Computed values

1. HfLi2AgAuHg (space group Pm), 1 + 1 superlattice: HSE06 heat of formation -0.17 eV per atom
2. Ir3Ni2 (space group R-3m, No. 166): PBEsol (remark: doubtful: two programs disagree under PBEsol) net spin moment 0.09 Bohr magnetons per atom
3. PbAt2, freestanding sheet, bilayer, one layer rotated by 180°, At directly above At: SCAN+rVV10 binding energy per unit area between the two layers 0.108 J/m²
4. NbW3 (space group Immm): PET-OMat-S (machine-learned potential) VRH shear modulus G 104.0 GPa, Hill-averaged Young's modulus 275.6 GPa, Poisson's ratio (Voigt–Reuss–Hill average) 0.325, speed of sound (longitudinal, polycrystalline) 4.995 km/s, polycrystalline transverse sound velocity 2.542 km/s, Debye temperature ΘD from the average sound velocity 332.3 K